DFT results

## Au4 Ta1 [#12]
AM05 results
density of states within about 0.4 eV of the Fermi energy: 0.654 states/eV per atom

## (110) Rh5 Si1 Zn4 surface [#123], slab thickness = 4.2 Å
PBEsol results
specific surface energy: 1.99 J/m2

## Pd8GaTe2 [P-1], (100) surface, 8.1 Å film
PBEsol results
density of states within about 0.2 eV of the Fermi energy: 0.578 states/eV per atom

## Ca1 Ge1 Te2 [#166], Sb at the Te position (Sb_Te), 1/14 substitution
HSE06 results
calculated widest DOS gap near the Fermi level EF: 1.915 eV
calculated electronic gap between occupied and empty levels: 0.000 eV

## F4 Fr5 H1 [#87]
HSE06 results
volume: 30.7 Å3/atom

## Li4 O5 Te1 [#2], S at the O position (S_O) (site 5 of 5), 1/20 substitution
HSE06 results
lattice parameter along the a axis: 5.182 angstrom
b-axis length: 5.305 angstrom
length of lattice vector c: 7.832 angstrom
mean distance between the dopant and its 6 nearest neighbours: 2.363 angstrom
per-atom volume change ΔV/V0: 5.174 %

## Cl2 Fr4 O1, (100)-oriented film, roughly 14 angstroms thick, using the ordered phase's crystallographic axes
PBEsol results
lattice parameter along the a axis: 5.810 angstrom
b-axis length: 17.49 angstrom
average nearest-neighbor distance ⟨dNN⟩: 3.035 angstrom
vertical distance between the top and bottom atoms: 12.26 angstrom

## Al1 Au1 [#187], Ge at the Al position (Ge_Al), 1/12 substitution
N12 results
ΔE_sub: 0.70 eV

## (001) P2 Sr1 surface [#14], slab thickness = 8.9 Å
r2SCAN results
remark: doubtful: the cells may differ in a second way, such as a distortion that only some of them made, so their differences needn't come from the stated change
valence band maximum below the vacuum level: 3.49 eV

## C1 Cr1 N2 Ti2 [#107], neutral Cr vacancy (V_Cr), 30-site supercell
PBEsol+DMFT results
remark: not the ground state
long-time d-shell moment in the paramagnet (maximum over sites): 2.448 μ_B
maximum equal-time d-shell moment: 2.804 μ_B

## Cu4 Pd8 Y1 [#12], neutral Cu vacancy (V_Cu), 26-site supercell
HSE06 results
density of states within about 0.4 eV of the Fermi energy: 0.409 states/eV per atom

## α-MgCl2 [R-3m], sheet, 2 layers
HSE06+D3 results
CBM effective mass: 0.38 m0

## Nb3 S4 [#176]
HSE06 results
density of states within about 0.4 eV of the Fermi energy: 0.319 states/eV per atom

## Hf1 Pt4 Sc1 Si2 [#38], neutral Hf-on-Pt antisite (Hf_Pt) (site 2 of 2), relative to the pure elements, supercell of 32 atoms
r2SCAN results
formation energy E_f: 1.93 eV

## S1 Se2 Te1 Zn4 [#121]
Stillinger-Weber (force field) results
ΘD (elastic): 297.4 K

## Ca2MgPAs [Cmc21], (110) surface, 12.2 Å film
rVV10 results
valence band maximum below the vacuum level: 3.38 eV

## La3Y2ScO9 [Cm], Lu substituting for Y (site 2 of 2), 1 in 4
PBEsol results
lattice parameter along the a axis: 19.27 angstrom
b-axis length: 3.794 angstrom
length of lattice vector c: 5.917 angstrom
mean distance between the dopant and its 7 nearest neighbours: 2.323 angstrom
per-atom volume change ΔV/V0: -0.415 %

## Cu2 Fe1 Pd8 [#12]
r2SCAN results
density of states within about 0.4 eV of the Fermi energy: 0.806 states/eV per atom
degree of spin polarisation around EF: -29.39 %
maximum site-projected spin moment: 3.627 μ_B

## Ge4 Ni3 Ti1 Y2 [#21], Si at the Ge position (Si_Ge) (site 1 of 3), 1/12 substitution
HISS results
density of states within about 0.4 eV of the Fermi energy: 0.280 states/eV per atom

## Mg2CdS2Se [Cmc21], (100) surface, 12.3 Å film
HISS results
calculated bandgap: 4.02 eV

## In9GaSn2 [P4/mmm], neutral Ga-on-In antisite (site 3 of 4), 24-atom cell, from the pure elements
vdW-DF-cx results
remark: doubtful: it includes the strain energy of another functional's geometry
formation energy E_f: 0.02 eV

## LaYPd4Al2 [P-6m2], neutral Pd vacancy (10-fold site), 32-atom cell, from the pure elements
r2SCAN results
formation energy E_f: 1.81 eV

## Rh6 Sc1 Zr5 [#65]
HSEsol results
calculated bandgap: 0.00 eV

## Ba2 Bi2 O7 [#74], Sb at the Bi position (Sb_Bi) (site 1 of 2), 1/8 substitution
DD-RSH-CAM results
calculated widest DOS gap near the Fermi level EF: 2.287 eV
calculated electronic gap between occupied and empty levels: 2.287 eV